Simulation summary

PBE run on tetragonal Ag6InSn (P4/mmm), +3% biaxial strain in the (001) plane finished: density of states within about 0.2 eV of the Fermi level = 0.315 states/eV per atom, mean in-plane stress, positive in tension = 1.167 GPa
PBEsol run on cubic BiCo2Ti (Fm-3m) finished: density of states within about 0.2 eV of the Fermi level = 1.336 states/eV per atom, mean Fermi velocity = 1.405 10⁵ m/s, spin polarisation near the Fermi level = -64.36 %, largest spin moment on one atom = 0.882 μB